CCHCCHO(ads) → CCHCCO(ads) + H(ads) on the Ru(10-15) surface
functional: optB88-vdW//rev-vdW-DF2
remark: the same calculation in rev-vdW-DF2 missed its lab check
energy barrier for the surface reaction from the adsorbed initial state: 1.09 eV

elementary step CH<sub>3</sub>CH(CH<sub>3</sub>)NCHCO* + * → CH<sub>3</sub>CH(CH<sub>3</sub>)NCH* + CO* on Ni(111)
functional: r²SCAN+rVV10//rev-vdW-DF2
remark: the same calculation in rev-vdW-DF2 missed its lab check
energy barrier for the surface reaction from the adsorbed initial state: 0.43 eV

splitting of adsorbed Ta(NH)Br<sub>4</sub> into adsorbed Ta(NH)Br<sub>3</sub> and one bromine adatom on the nitrogen-terminated (10-11) plane of epsilon-phase TaN
functional: r²SCAN+rVV10//rev-vdW-DF2
remark: the same calculation in rev-vdW-DF2 missed its lab check
energy barrier for the surface reaction from the adsorbed initial state: 0.04 eV

decomposition of surface-bound cyclo[CH(SiH)CHCHCHCH] to surface cyclopentadienyl and surface SiH on CoSi<sub>2</sub>(111) terminated by Si
functional: optB88-vdW//rev-vdW-DF2
remark: the same calculation in rev-vdW-DF2 missed its lab check; the barrier may be too low, as DFT didn't follow the whole path
energy barrier for the surface reaction from the adsorbed initial state: 1.06 eV

the reaction BHCl* → BH* + Cl* on Rh(211)
functional: optB88-vdW//rev-vdW-DF2
remark: the same calculation in rev-vdW-DF2 missed its lab check
energy barrier for the surface reaction from the adsorbed initial state: 0.20 eV

reaction Al(MeCp)(CH3)2* → Al(CH3)2* + (MeCp)* on Al/Sc-terminated Al3Sc(111)
functional: RPBE//rev-vdW-DF2
energy barrier for the surface reaction from the adsorbed initial state: 0.03 eV
TS energy vs. gas-phase reactant: 0.00 eV

the reaction Co(NO)* → Co* + NO* on Al/Co-terminated CoAl(110)
functional: optB88-vdW//rev-vdW-DF2
remark: the same calculation in rev-vdW-DF2 missed its lab check; the saddle has no imaginary mode on a rigid slab; an earlier saddle may be higher
energy barrier for the surface reaction from the adsorbed initial state: 0.30 eV

cleavage of oxygen from surface-bound HCHO, with CH<sub>2</sub> and O both staying adsorbed, on Mo<sub>5</sub>Si<sub>3</sub>(110) terminated by silicon
functional: RPBE//rev-vdW-DF2
energy barrier for the surface reaction from the adsorbed initial state: 1.04 eV
TS energy vs. gas-phase reactant: -0.03 eV

CH<sub>3</sub>CHCHC(CH<sub>3</sub>)O(a) → CH<sub>3</sub>CCHC(CH<sub>3</sub>)O(a) + H(a) on the Al-terminated (001) face of θ-CuAl<sub>2</sub>
functional: optB88-vdW//rev-vdW-DF2
remark: the same calculation in rev-vdW-DF2 missed its lab check
energy barrier for the surface reaction from the adsorbed initial state: 1.07 eV
TS energy vs. gas-phase reactant: -1.39 eV

cleavage of chlorine from surface-bound TaCl<sub>3</sub>, with TaCl<sub>2</sub> and Cl both staying adsorbed, on Al<sub>3</sub>Ta(110) terminated by aluminum
functional: RPBE//rev-vdW-DF2
remark: may be bound too weakly, as this method favours another spin
energy barrier for the surface reaction from the adsorbed initial state: 0.27 eV
TS energy vs. gas-phase reactant: -2.52 eV

the reaction Mo(NH2)F4* → Mo(HF)(NH)F3* on Mo/N-terminated β-Mo2N(001)
functional: r²SCAN+rVV10//rev-vdW-DF2
remark: the same calculation in rev-vdW-DF2 missed its lab check; may include the slab's own magnetism
energy barrier for the surface reaction from the adsorbed initial state: 1.68 eV

BHBr<sub>2</sub>(ads) → BHBr(ads) + Br(ads) on the Mo(321) surface
functional: RPBE//rev-vdW-DF2
energy barrier for the surface reaction from the adsorbed initial state: 0.03 eV
TS energy vs. gas-phase reactant: -1.81 eV

ScSi(010) surface reaction cyclo[C(CH<sub>2</sub>)CCHCHCH](ad) → cyclo[C(CH<sub>2</sub>)CCCHCH](ad) + H(ad) (Sc/Si-terminated, axis convention c < a < b)
functional: r²SCAN+rVV10//rev-vdW-DF2
remark: the same calculation in rev-vdW-DF2 missed its lab check
energy barrier for the surface reaction from the adsorbed initial state: 1.51 eV

CH<sub>3</sub>CH<sub>2</sub>OH(ads) → CH<sub>3</sub>CHOH(ads) + H(ads) on the Ir(111) surface
functional: optB88-vdW//rev-vdW-DF2
remark: the same calculation in rev-vdW-DF2 missed its lab check
energy barrier for the surface reaction from the adsorbed initial state: 0.75 eV
TS energy vs. gas-phase reactant: -0.08 eV

SiBrI<sub>2</sub>* → SiBrI* + I* on the Si-terminated (10-11) surface of hexagonal MoSi<sub>2</sub>
functional: r²SCAN+rVV10//rev-vdW-DF2
remark: the same calculation in rev-vdW-DF2 missed its lab check; the surface itself rearranges
energy barrier for the surface reaction from the adsorbed initial state: 0.12 eV

reaction W((CH3)3CN)2(N(CH3)2)* → W((CH3)3CN)2* + N(CH3)2* on Si-terminated tetragonal WSi2(112)
functional: optB88-vdW//rev-vdW-DF2
remark: the same calculation in rev-vdW-DF2 missed its lab check; the barrier may be too low, as DFT didn't follow the whole path
energy barrier for the surface reaction from the adsorbed initial state: 0.31 eV